Calculations on carbon-doped SiGe (F-43m) with a dopant concentration of 7.3×10²⁰ atoms/cm³ (3.12% of the germanium replaced) (ordered alloy, periodic array of neutral dopants, at the undoped r2SCAN lattice, no spin-orbit coupling) with TASK on r2SCAN geometries (remark: the same calculation in HSE06 missed its lab check; other states lie between the host-like edges) yield a computed Δ(E_C − E_V) on doping for the host-like band edges of -0.045 eV.

Calculations on the aqueous oxidation of the Ge-Si bond of Ge(SiH3)(OH)2-SiH3 (a cluster model of SiGe) by ClO⁻ (3 further explicit waters, etchant at 1 mol/L, multistep oxidation) with ωB97M-V/SMD//B3LYP-D4 (remark: this method missed its lab check; ωB97M-V's barriers for Ge and SiGe are far above those from measured etch rates) yield a ΔG‡(25 °C, largest rise from reactants or any earlier minimum) of 41.7 kJ/mol, a log10 of the per-bond transition state theory rate in s⁻¹ at 25 °C in 1 M etchant of 5.5 and a common logarithm of the per-bond second-order rate constant k_2 in L mol⁻¹ s⁻¹ (Eyring theory, 25 °C, infinite dilution) of 5.5.

With r2SCAN, we obtain for an O atom (bonded to 2 In and 2 Zn; 3.07 Å from the defect) at an O vacancy holding one H (charge -1; as H on metal; the missing O was bonded to 2 In and 2 Zn; nearest metals Zn at 1.9 Å, Zn at 2.0 Å, In at 2.2 Å, In at 2.4 Å and Zn at 3.3 Å) in amorphous InZnO_x (In/Zn = 1/2) (remark: such values missed their lab check; a learned potential made the glass; it may ionize in a larger cell; metals trap two of the electrons, and in HSE06 such forms are almost never as stable as charge +1) a ¹⁷O quadrupole coupling C_Q (eQV_zz/h) of 1.89 MHz and an asymmetry parameter η of the electric field gradient tensor of 0.58.

With HSE06 (relaxed in HSE06), we obtain for O interstitial in amorphous InGaZnO4 (cooling rate 270 K/ps) (at a site where it rests at charge 0 as a peroxide ion, with O bonded to Ga at 2.05 Å, and O bonded to Zn at 1.98 Å, In at 2.28 Å, In at 2.29 Å, Fermi level at the conduction band minimum, against ½O2) (remark: a learned potential made the glass; not checked against measurements, and a related check on crystals missed; one site in one model; includes a lasting rearrangement of the glass) a defect formation energy, q = -2 of -1.14 eV.

Calculations on gaseous TiF4(CO)⁺ (doublet, in loosely held pieces, cation of: carbonyltetrafluorotitanium) with ωB97X-D3(BJ) (remark: DFT may falsely share the charge between the ion's pieces) yield a minimum internuclear distance r_min(Ti–F) of 1.703 angstrom and a titanium–carbon distance of 3.386 angstrom.

With r2SCAN, we obtain for an O atom (bonded to 1 In and 2 Zn; 3.23 Å from the defect) at interstitial H (charge -1; as a hydroxyl; nearest metals Zn at 2.4 Å, Zn at 2.5 Å, In at 2.8 Å, In at 2.9 Å and In at 2.9 Å) in a-In–Ga–Zn–O with cation ratio In:Ga:Zn = 2:2:1 (remark: not checked against measurements; a learned potential made the glass; metals trap two of the electrons, and in HSE06 such forms are almost never as stable as charge +1; includes a lasting rearrangement of the glass; without the cell's charged background, about 0.2 eV higher per unit of positive charge; with the core hole its sign may differ) an O 1s binding energy shift in the initial-state approximation, relative to the O mean in the pristine film of -0.71 eV and an initial-state oxygen 1s core-electron binding energy minus that of the same atom without the defect of -0.09 eV.

With RPBE, we obtain for Fe grown pseudomorphically on Nb(110) (remark: the same calculation in r2SCAN+rVV10 missed its lab check on wetting) a per-atom energy of deposited monolayer 1 relative to the unstrained bulk metal (negative if the film wets the substrate) of 0.20 eV, a formation energy per atom of monolayer 2 relative to the unstrained bulk metal of 0.14 eV, a formation energy per atom of monolayer 3 relative to the unstrained bulk metal of 0.35 eV, a Δγ = (E_ML/sub − E_sub − N E_bulk)/A of 0.41 J/m2, a binding energy per atom of the first monolayer relative to free atoms (positive = bound) of 4.07 eV and a burial energy per atom of the first monolayer, below the substrate's top layer of 0.10 eV.

Calculations on the reaction MoF6 → MoF5* + F* at a full inhibitor layer of butylphosphonic acid (bound by BuPO3H2 + OH* → PC4H10O3* + H2O; 5.4 per nm²), less one molecule per cell, on a-Al2O3 with a surface OH coverage of 7.2 per nm² (1.11 nm² cell) with optB88-vdW//r2SCAN+rVV10 (remark: not checked against measurements; one patch of a glass that a learned potential made; the reference layer relaxed to a lower form; the slab has a lower form) yield a reaction energy from the separated reactants to the adsorbed products of -1.22 eV.

With r2SCAN+rVV10, we obtain for one triplet O2 molecule in low-k organosilicate glass (SiCOH) with a 1:3 CH3:Si ratio (Si30C10O55H30 supercell) (at one cell's bottleneck, centred 1.66 Å from the nearest atom of the undisturbed glass, closest contact O to H 2.32 Å, at the transition state) (remark: the glass is a bond-switching model; the search can miss sites where the gas takes an electron or reacts; what the saddle joins is unconfirmed; the top is approximate, as no saddle converged) a Bader charge q_mol of the molecule of -0.03 e, a spin population on the molecule normalised to that of the free molecule of 0.99, an intramolecular bond length of 1.224 angstrom, a maximum displacement d_max of any glass atom of 1.79 angstrom and a glass strain energy of 0.32 eV.

With r2SCAN ΔSCF on r2SCAN+rVV10 geometries, we obtain for a surface O atom (bonded to Si, and to In of the adsorbate; 0.5 Å below the adsorbate-free surface's top heavy atom) beside the adsorbed product of the step In-O-H* + Hf(NMe2)4 → In-O-Hf(NMe2)3* + HNMe2 (earlier: InMe3 binds at O-H and loses Me as CH4, then H2O replaces the grafted group's Me with OH, releasing CH4 (twice)) on α-cristobalite SiO2(101) with 4.9 single silanols per nm² (coverage 0.61 per nm²) (remark: its lab check passed, but had no case like this; the product may have lower forms) a binding energy E_b of the oxygen 1s level with respect to the vacuum level of the surface without adsorbates (calibrated to one measured line) of 536.33 eV, an oxygen 1s core-electron binding energy shift (ΔCEBE) from the same level in the substrate of -1.64 eV, an O 1s core-level shift excluding final-state screening, relative to the same line of the substrate of -0.96 eV and a relaxation contribution to the O 1s chemical shift with respect to the substrate peak of -0.68 eV.

With HSE06 on r2SCAN+rVV10 geometries, we obtain for tetragonal (P42/nmc) ZrO2 co-doped with La on 6.25% and Ge on 3.12% of the cation sites, with compensating vacancies on 1.56% of the O sites (stress-free, one quasi-random Zr29La2GeO63 cell) (remark: not checked against measurements) a computed energy gap (counting any defect levels) of 5.5 eV.

With r2SCAN+rVV10, we obtain for the reaction Si-CH3 + H2O → Si-OH + CH4 of one molecule with one Si-CH3 bond in hydrogenated a-SiC containing 42 atom % H (Si40C44H60 supercell) (at one 1.89 Å bond picked for a low product, with the attacked Si bonded to 3 C and 1 Si, and the leaving C to 3 H and 1 Si at angles of 107°, 107° and 119° to the bond, in the product) (remark: the glass is a bond-switching model) a Si(attacked)–O(molecule) distance of 1.67 angstrom.

Calculations on OH on the rutile TiO2 (110) surface, bare (coverage 0.87 per nm², intact) with r2SCAN+rVV10 (remark: a self-trapped state could be lower; the gap nearly closes, so it's sensitive to the cell and method; a bond of the surface opens) yield a Bader net charge on the adsorbed molecule or its fragments of -0.47 e, a vacuum-level change caused by the adsorbate of 0.22 eV and a size of the Hirshfeld-partitioned spin moment on the adsorbed species of 0.00 Bohr magnetons.

Calculations on amorphous MgSiO3 with one added Al atom (charge 0, mean over cells' lowest sites) with r2SCAN (remark: a learned potential made the glass; charge or spin leaves the guest in some cells) yield a Bader partial charge of aluminum of 2.59 e and a net spin moment of 1 Bohr magnetons.

Calculations on Mg on Si's site next to O on N's site in β-Si3N4 (P63/m) (charge +1, spin 1, on the N site with 3 Si at a mean 1.74 Å, about C1 symmetry, nucleus: O with 2 Si at 1.68 to 1.71 Å and 1 Mg at 1.94 Å, part of the defect, 3.24 Å from the atom with the most spin) with PBEsol on HSE06 geometries yield a ¹⁷O Fermi contact term of 0.39 MHz, a ¹⁷O dipolar hyperfine coupling T (A∥ = a_iso + 2T) of -0.13 MHz, a nuclear quadrupole coupling constant of ¹⁷O of -5.06 MHz and a net unpaired spin inside the atomic Voronoi polyhedron of 0.002 electrons.

Calculations on vacancy-mediated migration of Cu in titanium(IV) carbide (TiC) (Fm-3m) (on Ti's site, paired with a vacancy of Ti) with PBEsol on r2SCAN geometries (remark: not checked against measurements) yield a solute–vacancy binding enthalpy at 0 K (positive when the pair is bound) of 2.00 eV.

With r2SCAN, we obtain for a pair made of a substitutional Au impurity and a substitutional C impurity in diamond cubic elemental silicon (Fd-3m) (charge +1, Cs but nearly C3v symmetry, local vibrational mode: the 2nd highest of 2) a harmonic vibrational frequency of 622 cm⁻¹, an ω_harm (64-site cell, 1 k-point) of 602 cm⁻¹ and a harmonic LVM frequency (defect carbon as ¹³C instead of ¹²C) of 603 cm⁻¹.

Calculations on a F interstitial defect in zincblende gallium monoarsenide (F-43m) (charge -1, no free-carrier scattering, 1e20 defects/cm³) with HSE06 (partly with r2SCAN force constants) + T-matrix and Boltzmann transport (remark: the same calculation in r2SCAN missed its lab check on dopants that give free carriers; the defect's scattering is probably a little low) yield a LTC at 300 K with a 20 nm boundary MFP of 5.75 W/mK, a LTC at 300 K with a 100 nm boundary MFP of 11.4 W/mK and a LTC at 300 K with a 1000 nm boundary MFP of 18.8 W/mK.

With optB88-vdW//rev-vdW-DF2, we obtain for bond scission in RhCl(PF3)2* to give RhCl(PF3)* and PF3* on Rh(111) with a pre-existing NH adlayer of density 3.8 nm⁻² (1.57 nm² cell) (remark: the same calculation in rev-vdW-DF2 missed its lab check on clean surfaces' barriers) a transition-state energy relative to the gas-phase reactant of -3.16 eV and a coverage-induced shift of the transition-state energy from its clean-surface value, both relative to the gas phase of 0.10 eV.

Calculations on the ligand dissociation step Ru(acac)2* → Ru(acac)* + acac* over Ru(10-11) (acac: acetylacetonate) with harmonic transition-state theory on optB88-vdW//rev-vdW-DF2 (remark: the same calculation in rev-vdW-DF2 missed its lab check on barriers; no saddle, and the path may rise further) yield a log10(k_1/s⁻¹), forward step, T = 200 °C of 3.9, a log10(k_1/s⁻¹), forward step, T = 300 °C of 5.7 and a log10(k_1/s⁻¹), forward step, T = 400 °C of 6.9.

With CCSD(T)//PBE0-D3(BJ), we obtain for the gas-phase reaction Co(CF3)(CO)4 → Co(CF3)(CO)3 + CO (remark: a ground state's spin is unsure; a large T1 diagnostic) a bond strength as the dissociation enthalpy at T = 298 K of 138.6 kJ/mol.

With LAK on r2SCAN geometries, we obtain for an In atom (bonded to 6 O; 3.18 Å from the defect) at interstitial H (charge -1; as a hydroxyl; nearest metals Ga at 2.5 Å, In at 2.6 Å, In at 2.8 Å, In at 2.9 Å and In at 3.0 Å) in amorphous InGaO_x (In/Ga = 1/1) (remark: such values missed their lab check, which had only other elements; a learned potential made the glass; metals trap two of the electrons, and in HSE06 such forms are almost never as stable as charge +1; includes a lasting rearrangement of the glass; the sign means little, as η is near 1) a QCC C_Q for In-115 of 205 MHz.

With ωB97M-V/SMD//B3LYP-D4 with no outer waters, we obtain for the water-solvated [VOF3(H2O)2] complex (distorted octahedral, singlet) an IAO partial charge of V of 1.61 e, an average IAO charge per F ligand of -0.50 e, an O(oxo) IAO charge of -0.37 e, an IAO group charge averaged over the water ligands of 0.14 e and a most positive H atomic charge (IAO) of 0.443 e.

Calculations on wurtzite AlN with substitutional Be on 12.5% of cations, charge-compensated by N vacancies on 4.17% of the N sublattice (stress-free, one quasi-random Al42Be6N46 cell) with PBEsol yield a κ_⊥ (static, perpendicular to c, fixed strain) of 8.20 and a low-frequency dielectric constant for E ∥ c, clamped cell of 9.94.